Calculated properties

Tl substituting for Si at an undissociated screw dislocation in Si [No. 227] (Burgers vector 1/2⟨110⟩, line along ⟨110⟩, core structure: glide set, reconstructed with a double period, one defect per 15.4 Å of line) was studied in dielectric-dependent r2SCAN hybrid on r2SCAN geometries (remark: the same calculation in r2SCAN missed its lab check), where its binding energy to the dislocation (positive if they attract, charge -1) equals 0.56 eV.
the elementary step AlHCl₂* → AlCl₂* + H* on the Al/Cu-terminated θ-CuAl₂(101) surface was studied in r2SCAN+rVV10//rev-vdW-DF2 (remark: the same calculation in rev-vdW-DF2 missed its lab check), where its activation barrier from the adsorbed reactant equals 0.06 eV and its energy of the transition state relative to the gas-phase reactant equals -1.55 eV.
Within HSE06 ΔSCF on r2SCAN+rVV10 geometries, a C atom (bonded to 3 H and N; one of 8 alike) of intact adsorbed Zr(NMe2)4 on clean (100) surface of MgO (coverage 0.71 per nm²) (remark: its lab check passed, but had no case like this) is found to have a core-level C 1s binding energy (from the vacuum level of the adsorbate-free surface, calibrated to one measured line) of 290.07 eV.
an isolated Zn adatom on the bare TaC(100) surface was studied in r2SCAN+rVV10 (remark: this method missed its lab check on barriers), where its hopping diffusion barrier in the easiest direction equals 0.018 eV.
Mo(C₆H₆)* + O* ⟶ Mo* + cyclo[CH(O)CHCHCHCHCH]* over Mo(321) was studied in harmonic transition-state theory on r2SCAN+rVV10//rev-vdW-DF2 (remark: the same calculation in rev-vdW-DF2 missed its lab check on barriers; the barrier may be far too high, as the path may not begin at the reactant's lowest pose; the path's real top is probably higher; only an estimate, as no saddle converged), where its log10 of the backward rate constant in s⁻¹ (300 °C, per site at unit coverages) equals 5.2.
Within HSE06 ΔSCF on r2SCAN+rVV10 geometries, a C atom (in C5H5Mn; bonded to H, 2 C and Mn; one of 5 alike) of the adsorbed product of the step O-H* + MnCp2 → O-Mn(C5H5)* + CpH on SiO₂(101) (α-cristobalite, single SiOH: 4.9 nm⁻²) (coverage 0.61 per nm²) (remark: its lab check passed, but had no case like this; the product may have lower forms) is found to have a core-level C 1s binding energy (from the vacuum level of the adsorbate-free surface, calibrated to one measured line) of 289.76 eV.
Within PBEsol on r2SCAN geometries, Pd-site Pt in amorphous Pd₈₀Si₂₀ (mean over sites) (remark: not checked against measurements; a learned potential made the glass; sites were chosen for an easy hop of the host's atom) is found to have a binding energy to a neighbouring Pd vacancy (positive if they attract) of -0.05 eV and a barrier to hop into a neighbouring Pd vacancy of 0.26 eV.
Within r²SCAN, gallium-site silicon next to gallium-site manganese in GaN (charge +1, Cs symmetry, local vibrational mode: the 7th highest of 8, in a phonon gap) is found to have an angle of the motion from the c axis (for the defect's Si) of 32 degrees.
Within r²SCAN, an ordered alloy with boron at a site fraction x = 1/4 on the aluminum sublattice of AlN [No. 186] (wurtzite structure, neutral Al3BN4 cell of symmetry Cm, B fills whole (0001) planes) (remark: B has broken a bond, so the cell is no longer wurtzite) is found to have a mean lattice constant a (of the host's cell) of 3.107 Å, a mean lattice constant b (of the host's cell) of 2.875 Å, a mean lattice constant c (of the host's cell) of 4.860 Å, a mean cell angle β (of the host's cell) of 85.47 degrees and a mean cell angle γ (of the host's cell) of 117.56 degrees.
the reaction 2 Ni(tmeda)Cl2(g) + 13/3 Al(CH3)3(g) → Ni2Al3(s) + 4/3 AlCl3(g) + 2 tmeda(g) + 13/4 C2H4(g) + 13/2 CH4(g) (tmeda: tetramethylethylenediamine) was studied in CCSD(T) with measured sublimation enthalpies and rev-vdW-DF2's formation energy of the solid, where its reaction enthalpy at 298 K equals -5.10 eV.
Within PBEsol on HSE06 geometries, silicon-site titanium next to antisite carbon on the silicon sublattice in 4H-SiC (4H polytype, charge -1, spin 1/2, on the quasi-cubic site of Si and the quasi-cubic site of Si, about C1 symmetry, nucleus: Si with 4 C at 1.83 to 1.90 Å, 3.03 Å from the atom with the most spin) is found to have a net spin on the atom (in its Voronoi cell) of 0.015 electrons.
The band of the bend of OH bonded to Ga and Hf (the lower in wavenumber of 2 such; one mode per cell) at the reacting site after the step O-H* + GaEt3 → O-GaEt2* + C2H6 on hydroxylated (-111) surface of monoclinic HfO₂ with 2.3 terminal OH/nm² and 2.3 bridging OH/nm² (1.3 nm² cell) was studied in r2SCAN+rVV10 (remark: not checked against measurements; the product may have lower forms), where its infrared intensity (per cell, field normal to the surface) equals 4.1 km/mol.